Crystal & Case & Theory & Br height change z(16.19 fs) − z(0) [angstrom] & Br height change z(33.79 fs) − z(0) [angstrom] & Br height change z(53.59 fs) − z(0) [angstrom] & Br height change z(77.79 fs) − z(0) [angstrom] & Br height change z(110.79 fs) − z(0) [angstrom] \\
\hline
Si(100)(2×1) with H–Si–Si–H dimers after replacement of H by Br to a coverage of 0.8 × 10¹⁴ atoms/cm² & recoil ejection of Br from the surface, kick along the outward normal to the Br atom, which has 1 Br-Si bond to the surface and is outermost, 1.18 nm² cell at 0 K, one trajectory after a recoil of 4.922 eV & r²SCAN molecular dynamics & 0.54 & 1.05 & 1.54 & 2.01 & 2.52 \\